Calculated properties

Compound & Symmetry & Method & Remark & Excess enthalpy over a mechanical mixture of R-3m Mg2RuGa3 and R-3m Mg2RuIn3 [meV atom⁻¹] \\
\hline
monoclinic Mg2RuIn2Ga & C2/m & OFR2 & doubtful: the cell and its end members may not have kept one structure & 19.50 \\